First-principles data

formula, system, method, remark, result
unsupported (010) nanosheet comprising 8 cationic layers of antipolar Pbca-HfO₂, "indices defined for lattice constants 10.0, 5.2, 5.0 Å, nothing adsorbed", LDA on r2SCAN+rVV10 geometries, not checked against measurements, surface energy (mean of both faces) 2.04 J/m²; energy relative to the bulk monoclinic (P21/c) phase 428.6 meV per cation; energy of the crystal that it was cut from relative to the bulk monoclinic (P21/c) phase 28.9 meV per cation; magnitude of the difference between its faces' vacuum levels 0.00 eV
a free-standing (101) film of 6 cation layers cut from polar orthorhombic (Pca21) ZrO2, "polar axis c, 1×2 cell, with 1 × (O²⁻ added on the positive face and O²⁻ taken off on the negative face) per 74 Å² cell", LDA on r2SCAN+rVV10 geometries, not checked against measurements, "surface energy (mean of both faces) 1.85 J/m²; energy relative to the bulk monoclinic (P21/c) phase 754.2 meV per cation; energy of the crystal that it was cut from relative to the bulk monoclinic (P21/c) phase 40.1 meV per cation; energy change from the bare film (per pair of charges put on the faces, negative if favorable) -0.643 eV; vacuum level at the polarization's positive face minus that at its negative face 0.26 eV"